Simulation summary

crystal; space group; system; method; remark; result
Mo2Co; Fm-3m; pressure: 3 GPa; EAM (force field); -; average volume per atom 16.8 A^3/atom
LiSbS3; R3c; -; PBE; -; formation energy from the elements -0.35 eV per atom
ordered ZrSe1.5S1.5; -; 2D slab; MACE-MPA-0 (machine-learned potential); without LO-TO splitting; highest Γ-point phonon frequency 487 cm-1
Li2F; P-3m1; [11-20] axis strained uniaxially by -0.8%; PBE; -; "strain energy 0.156 meV/atom; σ (uniaxial, tension positive) -0.540 GPa"
Hf2TiN3; C2/m; -; LAK; -; DOS within ~0.4 eV of EF 0.333 states/eV per atom
In2AlSb3; P3m1; -; PBEsol; -; average volume per atom 32.8 A^3/atom
MnSnTa2O8; C2/m; +2.4% biaxial strain in the (100) plane, other dimensions held; PBE; -; "maximum site-projected spin moment 4.840 Bohr magnetons; strain energy 7.072 meV/atom; average of the two in-plane principal stresses (tension taken as positive) 2.989 GPa"
ZrSiO4; I41/amd; +3% biaxial strain in the (100) plane; PET-OMAD-S+D3(BJ) (machine-learned potential); -; "strain energy 29.14 meV/atom; average of the two in-plane principal stresses (tension taken as positive) 13.61 GPa"